- HfO2/GaAs(110) interface with a nearby oxygen vacancy, 0.8 Å into the amorphous HfO2 from interface 1, the upper (110) face of GaAs against HfO2, at a site bonded to 1 Ga + 2 Hf: HSE06 (remark: one site in one model; one charge is only metastable; a lower structure may be missing; this method missed its lab check; includes rebonding) defect transition level above the valence band of GaAs for charge +2 → +1, without lattice relaxation after the transition 0.53 eV, E_rel (q: +2 → +1, after the vertical transition) 0.69 eV, mass-weighted atomic displacement on charge capture or emission, ΔQ (+2/+1) 6.2 amu^½ Å
- In solute at the Σ7(321)[-111] STGB of fcc Cu, most stable site, one solute atom per 0.96 nm²: r2SCAN nearest Cu neighbour distance from the In solute 2.60 Å, Bader partial charge of the In impurity atom 0.49 e, Voronoi volume of the In solute 14.6 Å³
- α-cristobalite SiO2(101) surface with 4.9 single silanol groups/nm², reaction O-SiH3* + AcOH → O-SiH2(OAc)* + H2 (co-reactant's ligand exchange; following O-H* + SiH3(NiPr2) → O-SiH3* + HNiPr2; the grafted Si is bonded to one O of the surface), 1.63 nm² cell: HSE06-D3(BJ)//r2SCAN+rVV10 with a ωB97M-V cluster correction (remark: not checked against measurements) E(pre-reaction complex) − E(surface) − E(gas-phase reactant) -0.84 eV, net energy change from isolated reactants to isolated products -1.11 eV, reaction energy ΔE from non-interacting reactants to adsorbed products, desorption not included -1.15 eV, volatile by-product desorption energy 0.04 eV
- amorphous Ga-Zn-O with Ga:Zn = 1:2, O atom (bonded to 1 Ga and 2 Zn at 1.81 to 1.93 Å) (the lower in coupling of 2 such), defect-free, quenched sample 7: r2SCAN (remark: such values missed their lab check; a learned potential made the glass) nuclear quadrupole coupling constant C_Q of ¹⁷O 3.67 MHz, quadrupolar asymmetry parameter ηQ 0.35
- bare zinc-blende ZnS(110), surface Zn atom (bonded to 3 S, and to Cl and Hf of the adsorbate; 0.5 Å below the adsorbate-free surface's top heavy atom) beside intact adsorbed HfCl4, coverage 0.82 per nm²: r2SCAN ΔSCF on r2SCAN+rVV10 geometries (remark: its lab check passed, but had no case like this) zinc 2p3/2 core-electron binding energy shift (ΔCEBE) from the same level in the substrate 0.23 eV, initial-state component of the Zn 2p3/2 binding energy shift with respect to the substrate line 0.10 eV, final-state relaxation term in BE(Zn 2p3/2) − BE(substrate Zn 2p3/2) 0.13 eV
- a-InGaZnO (In:Ga:Zn = 3:1:2), Ga atom (bonded to 4 O; 2.86 Å from the defect) at an O vacancy (charge 0; the missing O was bonded to 3 In and 1 Ga; nearest metals In at 1.9 Å, In at 2.1 Å, In at 2.3 Å, Ga at 2.9 Å and Zn at 3.3 Å): HSE06 on r2SCAN geometries (remark: such values missed their lab check; a learned potential made the glass) ⁷¹Ga NMR quadrupolar coupling parameter C_Q 28.9 MHz
- Ga7AlAs8 [F-43m, no. 216], Cl-for-As substitution, an ordered alloy, on the 16e site with 4 Ga neighbours at a mean 2.46 Å: DD-RSH-CAM nearest-neighbor Cl-Ga distance (charge state +2) 2.64 Å, Cl displacement from the ideal lattice site, charge state +2 0.05 Å, nearest-neighbor Cl-Ga distance (charge state 0) 2.40 Å, Cl displacement from the ideal lattice site, charge state 0 0.97 Å
- bare Ti(0001), ordered monolayer of the thiol C10H5F17S (R-SH → RS* + ½ H2, R = 1H,1H,2H,2H-perfluorodecyl), 2.69 molecules per nm², 1 per cell: optB88-vdW on rev-vdW-DF2 geometries (remark: not checked against measurements; r2SCAN+rVV10's magnetism here may be an artefact; noisy by about 0.05 eV) bare-substrate work function 4.58 eV
- ZrSiO4 [I4_1/amd, no. 141], Zn in an interstitial position, in the growth that favours it most, with chemical potentials relative to the elements of 0 eV for Zn: r2SCAN with HSE06 band edges (remark: a lower state may be missing; not checked against measurements) energy of formation for net charge +2 with the electron chemical potential at the VBM -4.19 eV, energy of formation for net charge +1 with the electron chemical potential at the VBM 0.91 eV, energy of formation for net charge 0 with the electron chemical potential at the VBM 6.03 eV, ΔHf (EF = E_VBM + Eg/2) 2.26 eV
- wurtzite AlN with Mg on 12.5% of the cation sites and Hf on 12.5% of the cation sites, with the dopants confined to every second basal plane, stress-free, Al36Mg6Hf6N48 cell, uniform polarization reversal through the layered hexagonal structure: r2SCAN+rVV10 mean distance moved by the anions relative to the cations 1.168 Å, mean effective charge of an anion over its switching displacement -2.96 e
- amorphous In-Ga-Zn oxide (In:Ga:Zn = 3:2:1), O atom (bonded to 3 In and 1 Ga; 3.69 Å from the defect) at interstitial H (charge -1; as H on metal; nearest metals Zn at 1.8 Å, In at 1.9 Å, Ga at 2.6 Å, Ga at 3.0 Å and In at 3.0 Å): LAK on r2SCAN geometries (remark: such values missed their lab check; a learned potential made the glass; usually not the lowest form at this charge) nuclear quadrupole coupling constant C_Q of ¹⁷O -3.56 MHz
- splitting of chemisorbed Al(CH3) into a aluminum adatom and adsorbed CH3 on RuAl(110) with a mixed aluminum/ruthenium termination: r2SCAN+rVV10//rev-vdW-DF2 (remark: this method puts whole depositions too far uphill; the slab's lower magnetic state isn't used) ΔrE for separately adsorbed species 0.33 eV
- Cl_O in amorphous In-Ga-Zn-O (In:Ga:Zn = 3:1:1), at an O site originally bonded to Ga at 1.87 Å, In at 2.18 Å, In at 2.25 Å, In at 2.30 Å: HSE06 (relaxed in HSE06) (remark: a learned potential made the glass; not checked against measurements; one site in one model) Fermi level, counted upwards from the conduction band minimum, at which the ion takes two electrons and parts into a neutral O vacancy and a distant ion (charge +1) 0.38 eV
- interstitial H in amorphous In-Sn-Zn oxide (In:Sn:Zn = 3:1:2), mean over samples, Fermi level at the conduction band minimum, against ½H2: HISS (remark: a learned potential made the glass; the activation energy is too high, to judge by measurements on In-Ga-Zn oxides) E_f + Em (lowest formation energy, long-range migration barrier), q = +1 0.22 eV
- wet etching of the B-O bond of [BF3-OSiH3]⁻ by water (cluster model of borosilicate glass), 3 further explicit waters, in pure water, direct path with no adduct: DLPNO-CCSD(T)/CBS//B3LYP-D4 plus ωB97M-V/SMD solvation (remark: this method missed its lab check; the change with temperature is unreliable) lg(k/s⁻¹) per bond from Eyring theory in pure H2O at 80 °C -11.7, lg(k/s⁻¹) per bond from Eyring theory in pure H2O at 160 °C -8.3
- a shorted capacitor of wurtzite Al0.67Sc0.33N (0001) between Pt(111) electrodes, 8 cation planes thick, ordered alloy with zigzag chains of the rarer cation, fcc Pt strained to fit the film, abrupt single-domain model, with Nb in place of the metal of the electrode's first plane at its top interface, polarized away from the top interface, planes counted from the interface that the polarization points away from: r2SCAN+rVV10 (remark: not checked against measurements; an electrode reconstructed) out-of-plane polar shift between the cation and anion sublattices at cation layer 1 0.61 Å, out-of-plane polar shift between the cation and anion sublattices at cation layer 2 0.53 Å, out-of-plane polar shift between the cation and anion sublattices at cation layer 3 0.54 Å, out-of-plane polar shift between the cation and anion sublattices at cation layer 4 0.55 Å, out-of-plane polar shift between the cation and anion sublattices at cation layer 5 0.54 Å, out-of-plane polar shift between the cation and anion sublattices at cation layer 6 0.54 Å
- w-AlN, Re-for-Al substitution, net spin 5 μB at charge -1 and 4 μB at charge -2, in a metastable form at charge -2: HISS mass-weighted structural difference ΔQ = (Σ mi ΔR_i²)^½ between charge states -1 and -2 3.97 amu^½ Å, maximum atomic displacement between charge states -1 and -2 0.27 Å
- orthorhombic MoO3, Au-for-Mo substitution: r2SCAN+rVV10 (remark: the spin is unsure) m_loc(Au), q = +1, PAW-sphere projection 0.22 μ_B, m_loc(Au), q = 0, PAW-sphere projection -0.04 μ_B, m_loc(Au), q = -4, PAW-sphere projection 0.52 μ_B
- gaseous Bi(OtBu), name: (tert-butoxo)bismuth: binary-encounter-Bethe (BEB) theory on Hartree-Fock orbitals with an ωB97M-V threshold (remark: this method missed its lab check) σ_max (total electron-impact ionization) 16.7 Å²
- amorphous In-Ga-Zn oxide (In:Ga:Zn = 2:3:1), O atom (bonded to 1 In and 2 Ga; 3.78 Å from the defect) at an O vacancy holding one H (charge +1; as H on metal; the missing O was bonded to 2 In and 2 Ga; nearest metals Ga at 1.9 Å, Ga at 2.4 Å, In at 2.4 Å, In at 2.8 Å and In at 3.4 Å): HSE06 on r2SCAN geometries (remark: such values missed their lab check; a learned potential made the glass) nuclear quadrupole coupling constant C_Q of ¹⁷O 5.93 MHz
- W(110) (clean), band of the rock of CH3 bonded to N (the 3rd highest in wavenumber of 3 such; one mode per cell) at the reacting site after the step SiMe3(NMe2) → SiMe3* + NMe2*, 1.1 nm² cell: rev-vdW-DF2 (remark: not checked against measurements; the product may have lower forms) surface-normal component of the infrared intensity per cell 0.0 km/mol
- GeSe2 (amorphous), one HCl molecule, at one cell's bottleneck, centred 2.49 Å from the nearest atom of the undisturbed glass, closest contact H to Se 2.13 Å: r2SCAN+rVV10 (remark: not checked against measurements; a learned potential made the glass; one of the path's saddles is unconfirmed, so the barrier may be too low) ETS − E_gas for permeation (TS: highest point of the easiest path through the glass, gas: free-gas reference state) 0.51 eV, bottleneck energy of the easiest diffusion path through the glass, relative to the most stable site 0.97 eV, zero-point energy (ZPE) correction to the energy barrier for permeation 0.04 eV
- Si diffusion along the Σ13 (510)[001] symmetric tilt grain boundary in bcc Mo: r2SCAN (remark: this method missed its lab check) Em(Si_Mo–V_Mo) along [001] 1.97 eV, Em(Si_Mo–V_Mo) along [1-50] 3.67 eV, barrier to silicon migration by an interstitial or interstitialcy mechanism along [001] 2.57 eV
- amorphous Hf2Si2O5N2, reaction Si-N + H2 → Si-H + H-N of one molecule with one Si-N bond, at one 1.78 Å bond picked for a low product, with the attacked Si bonded to 3 O and 1 N, and the leaving N to 3 Si at angles of 116° and 120° to the bond, with the molecule beside it, before it reacts: r2SCAN+rVV10 (remark: a learned potential made the glass) d(Si–N) between the attacked and leaving atoms 1.80 Å, Si–H attack distance (target atom to the attacking atom of the molecule) 2.44 Å, H–H separation between the attacking and transferring atoms of the molecule 0.74 Å, distance between the leaving N and the transferred H 2.27 Å